According to r²SCAN, O2RbTl (R3m) has a heat of formation of -1.13 eV atom⁻¹. At the PBEsol level, AuB (P-3m1) shows a heat of formation of 0.46 eV atom⁻¹. According to rMS-RPBEl, MnRuTi2 (Fm-3m) has a heat of formation of -0.52 eV atom⁻¹. According to r²SCAN, ordered ZnSnS1.5Se0.5 (Cm) has a heat of formation of -0.61 eV atom⁻¹. According to optB88-vdW, Au2Br3Cl2Cs3 (I4/mmm) has a heat of formation of -1.29 eV atom⁻¹. At the optPBE-vdW level, AuCTi2 (R3m) shows a heat of formation of -0.70 eV atom⁻¹. According to HSE06, Al4Ge2LaPt (R-3m) has a heat of formation of -0.79 eV atom⁻¹. At the MACE-MPA-0 (machine-learned potential) level, CuMoRhW (Pmmm) shows a heat of formation of 0.11 eV atom⁻¹. According to RPA@r2SCAN, FK2O2Rh (P-3m1) has a heat of formation of -1.76 eV atom⁻¹. At the SevenNet-0 (machine-learned potential) level, Co2NiCu3Zn3Al3 (Cmm2) shows a heat of formation of -0.29 eV atom⁻¹. According to WC, Nb2Ti3Zn (Cmmm) (remark: doubtful: it includes the strain energy of another functional's geometry) has a heat of formation of -0.05 eV atom⁻¹. According to WC, Cd2MgSe2Te (Cm) (remark: doubtful: it includes the strain energy of another functional's geometry) has a heat of formation of -0.68 eV atom⁻¹. At the vdW-DF3-opt1 level, Pt3S3Se5Zr (Pm) (remark: doubtful: it includes the strain energy of another functional's geometry) shows a heat of formation of -0.65 eV atom⁻¹. According to PET-OMat-S+D3(BJ) (machine-learned potential), CsMgSb (P4/nmm) has a heat of formation of -0.58 eV atom⁻¹. According to HSE06, ordered CuGaSe1.5Te0.5 (C2) has a heat of formation of -0.57 eV atom⁻¹. According to SevenNet-0 (machine-learned potential), MnPt5 (Cmmm) has a heat of formation of -0.16 eV atom⁻¹.